Calculated properties

r²SCAN+rVV10 with HSE06 band edges gives Ti on V's site in VO(PO4) [P4/n] (in the growth that favours it most) (remark: further charges may be stable) an E_form at the VBM (q = +2) of 0.95 eV, an E_form at the VBM (q = +1) of 1.51 eV, an E_form at the VBM (q = 0) of 2.04 eV and an E_form at the VBM (q = -1) of 2.97 eV. hybrid DFT (HSE06) gives the (10-2) surface of MnFeF5 [C2/c] (ending in F over MnFeF3, from the bulk band edges) a valence band maximum below the vacuum level of 7.13 eV.